Calculated properties

Crystal & Case & Functional & Remark & E$_{segr}$ vs the same defect in bulk NiAl (<0 = bound) [eV] \\
\hline
diffusion of the interstitial O along the coincidence interface of NiAl(110) with N-terminated wurtzite AlN(000-1) & lattices matched 8:11 by surface cells, in-plane rotation 12.4°, AlN lattice strained to fit by 3.7% and -2.7% & r²SCAN & this method missed its lab check; an idealized interface; some host atoms leave their sites in the lowest form & -3.01 \\
diffusion of the pair of substitutional Mg and a vacancy on Ni sites along the Σ5 (310)[001] symmetric tilt grain boundary in CsCl-type NiAl & - & PBEsol & not checked against measurements & -2.14 \\